crystal, theory, density [g/cm³], energy above competing phases [meV/atom], cohesive energy [eV/atom], states at Fermi level [per eV per atom]
antiperovskite CuCo3N, r2SCAN meta-GGA, 8.19, 51, 4.52, 0.34